Calculated properties

r2SCAN+U run on Li4CuOsO6 [C2, monoclinic] finished: energy above hull = 28 meV/atom, density = 5.78 g/cm³, formation energy with spin-orbit coupling = -1.702 eV/atom